r2SCAN meta-GGA gives MgNi3H (Pm-3m) a formation energy of -0.11 eV/atom.

r2SCAN meta-GGA gives HfAs (Fm-3m, cubic) a formation energy of -1.06 eV/atom.

r2SCAN meta-GGA predicts that palladium hydride (Pm-3m, cubic) has a formation energy of 0.01 eV/atom.

r2SCAN meta-GGA predicts that PaO(IO4) (Pna2_1, orthorhombic) has a formation energy of -2.04 eV/atom.

r2SCAN meta-GGA predicts that InZrTaN4 (Imma, orthorhombic) has a formation energy of -1.10 eV/atom.

r2SCAN meta-GGA predicts that HgAs2 (I4122) has a formation energy of 0.03 eV/atom.

r2SCAN meta-GGA gives MgAg2Sb (Cmcm) a formation energy of -0.17 eV/atom.

DFT-LDA predicts that RbVB2O6 (Cc, monoclinic) has a formation energy of -2.63 eV/atom.

optB86b-vdW predicts that PdBrF (P2/c, monoclinic) has a formation energy of -0.73 eV/atom.

r2SCAN meta-GGA gives ZnAu2O4 (C2/c, monoclinic) a formation energy of -0.56 eV/atom.

r²SCAN+rVV10 predicts that marcasite-type ruthenium ditelluride (Pnnm, orthorhombic) has a formation energy of -0.41 eV/atom. Measurements on RuTe2 (pyrite type, Pa-3) find a formation enthalpy of -179 kJ/mol (298 K).

r²SCAN+rVV10 gives lutetium tritelluride (Cmcm, orthorhombic) a formation energy of -0.94 eV/atom.

r2SCAN meta-GGA gives Cs4ThO4 (P4_2/nmc, tetragonal) a formation energy of -2.11 eV/atom.

HSE06 hybrid DFT gives NaAuI2 (R-3m, rhombohedral) a formation energy of -0.75 eV/atom.

r²SCAN+rVV10 predicts that Li3AuS2 (R-3c) has a formation energy of -1.10 eV/atom.

GGA-PBE gives HfIr2 (P6_3/mmc, hexagonal) a formation energy of -0.68 eV/atom.

r2SCAN meta-GGA predicts that Rb2PoO3 (P-3, trigonal) has a formation energy of -1.43 eV/atom.

r2SCAN meta-GGA gives SrMg4Sn4 (P4/mmm) a formation energy of -0.30 eV/atom.

r2SCAN meta-GGA predicts that Ti4AlSiC2 (P-6m2, hexagonal) has a formation energy of -0.83 eV/atom.

r2SCAN meta-GGA gives YBi2O4I (P4/mmm) a formation energy of -2.09 eV/atom.

r²SCAN+rVV10 gives HgZnCr2O8 (C2/m, monoclinic) a formation energy of -1.58 eV/atom.

r2SCAN meta-GGA gives TmPt2Si2 (I4/mmm, tetragonal) a formation energy of -1.07 eV/atom.

r2SCAN meta-GGA gives LiBe2AlS4 (I-42m, tetragonal) a formation energy of -1.29 eV/atom.

HSE06+D3 gives zirconium trichloride (C2/m, monoclinic) a formation energy of -1.99 eV/atom. As measured, ZrCl3 (phase not stated) has a formation enthalpy of -719.6 kJ/mol.